DFT results

- monoclinic ZrO2 (P2_1/c), Rh-on-Zr substitution (Rh_Zr), charge -1, atom: O with 3 Zr at 2.07 to 2.13 Å, 2.9 Å from the defect: r2SCAN ΔSCF (remark: such values missed their lab check) core-level O 1s binding-energy shift (relative to the same site in the perfect crystal) -0.83 eV, core-level O 1s binding-energy shift (relative to the mean over O's sites in the perfect crystal) -0.61 eV, initial-state part of the O 1s shift (relative to the same site in the perfect crystal) -0.81 eV, final-state (screening) part of the O 1s shift (relative to the same site in the perfect crystal) -0.02 eV
- gas-phase reaction ScH3 → ScH2 + H: a collision-limit estimate on ωB97M(2)//PBE0-D3(BJ) (remark: not checked against measurements) log10 of an upper bound on the high-pressure rate constant in s⁻¹ (200 °C) -15.8, log10 of an upper bound on the high-pressure rate constant in s⁻¹ (300 °C) -10.2, log10 of an upper bound on the high-pressure rate constant in s⁻¹ (400 °C) -6.2
- Pca2_1 ZrO2:Ce (6.25% of cation sites) with the dopants placed in successive adjacent cation planes perpendicular to the polar phase's c axis, stress-free, Zr30Ce2O64 cell, single domain, axis 1 the long one and 3 along the polarization as counted from fluorite: r2SCAN+rVV10 (remark: not checked against measurements) piezoelectric constant e33 -1.85 C/m², piezoelectric constant e31 -1.69 C/m², piezoelectric constant e32 -2.01 C/m², piezoelectric constant e15 -0.22 C/m², piezoelectric constant e24 0.73 C/m²
- a-Si3N4 with 4.3 NH2/nm² and 4.3 NH/nm², etch step (*N)2(*NH)SiF + HF(g) + H2O(g) → (*N)(*NH)SiF2 + *NH + H2O(g) (HF breaking the Si-N back bond (to *N), with H2O as the proton's relay), at the Si that starts bonded to F at 1.61, N at 1.70, N at 1.78 and N at 1.82 Å, whose 1.78 Å bond breaks, 1.16 nm² cell: rev-vdW-DF2//r2SCAN+rVV10 (remark: r2SCAN+rVV10 missed its lab check on barriers; a lower path may exist; its edge-sharing tetrahedra may be unusually reactive; one patch of a glass that a learned potential made; one site of one small amorphous model; the surface is metastable, as it has a lower form) activation barrier (from the adsorbed state) 1.48 eV, transition-state energy (relative to the separated reactants) 0.15 eV, reverse barrier (from the adsorbed products) 1.67 eV